{"formula": "CaPd2Al3", "sg": "Cmcm", "xc": "r2SCAN", "electronic density of states at the Fermi level N(EF) [per eV per atom]": 0.39}